Computed values

Calculations on orthorhombic SOF$_2$ (Pmn2$_1$) with r2SCAN+rVV10 yield a magnetic moment per atom of 0.00 μ_B/atom.
Calculations on monoclinic Li$_7$I$_8$ (C2/m) with r2SCAN+D4 yield a magnetic moment per atom of 0.00 μ_B/atom.
With r2SCAN, we obtain for triclinic LaBiTc$_2$O$_{10}$ (P1) a magnetic moment per atom of 0.00 μ_B/atom.
With r2SCAN, we obtain for Re7Mn2Cu (P-6m2) a magnetic moment per atom of 0.00 μ_B/atom.
Calculations on hexagonal Mo$_3$O$_3$N (P6$_3$/m) with r2SCAN yield a magnetic moment per atom of 0.00 μ_B/atom.
Calculations on cubic AlZr$_4$S$_8$ (F-43m) with r2SCAN+rVV10 yield a magnetic moment per atom of 0.00 μ_B/atom.
Calculations on orthorhombic Al$_2$CO (Pmc2$_1$) with r2SCAN yield a magnetic moment per atom of 0.00 μ_B/atom.
Calculations on trigonal CuAu$_2$TaTe$_4$ (P3$_1$) with r2SCAN yield a magnetic moment per atom of 0.00 μ_B/atom.
With r2SCAN+rVV10, we obtain for tetragonal Sr$_3$PdH$_4$O (P4/mmm) a magnetic moment per atom of 0.00 μ_B/atom.
With r2SCAN+rVV10, we obtain for orthorhombic CsXeF$_5$ (Pnma) a magnetic moment per atom of 0.00 μ_B/atom.
With r2SCAN, we obtain for tetragonal CuHgZnInTe$_4$ (I-4) a magnetic moment per atom of 0.00 μ_B/atom.
Calculations on hexagonal close-packed Xe with r2SCAN+rVV10 yield a magnetic moment per atom of 0.00 μ_B/atom.
With r2SCAN, we obtain for tetragonal KNbO$_2$F (P4/mmm) a magnetic moment per atom of 0.00 μ_B/atom.
Calculations on monoclinic K$_7$NaNb$_8$O$_{16}$F$_{16}$ (Pm) with r2SCANh yield a magnetic moment per atom of 0.00 μ_B/atom.
With r2SCAN, we obtain for hexagonal Be$_3$TiN$_3$ (P6$_3$/mmc) a magnetic moment per atom of 0.00 μ_B/atom.
With r2SCAN, we obtain for triclinic InGaAl₅Sb₆As (No. 1) a magnetic moment per atom of 0.00 μ_B/atom.
Calculations on orthorhombic Sc$_6$Ti$_2$O$_{13}$ (Amm2) with r2SCAN yield a magnetic moment per atom of 0.00 μ_B/atom.
With r2SCAN, we obtain for trigonal MoRe$_3$B$_4$ (P-3m1) a magnetic moment per atom of 0.00 μ_B/atom.
Calculations on cubic NiAl$_2$ (Fm-3m) with r2SCAN yield a magnetic moment per atom of 0.00 μ_B/atom.
With r2SCAN, we obtain for orthorhombic SiBAs (Imm2) a magnetic moment per atom of 0.00 μ_B/atom.
Calculations on Mn3Bi (Cmcm) with r2SCAN yield a magnetic moment per atom of 0.00 μ_B/atom.
Calculations on ScPt2Sn (Fm-3m) with r2SCAN yield a magnetic moment per atom of 0.00 μ_B/atom.
Calculations on BeSi2O5 (Pnma) with r2SCAN yield a magnetic moment per atom of 0.00 μ_B/atom.
Calculations on monoclinic Cs$_2$Sb$_2$(O$_2$)F$_{10}$ (P2/m) with r2SCAN+rVV10 yield a magnetic moment per atom of 0.00 μ_B/atom.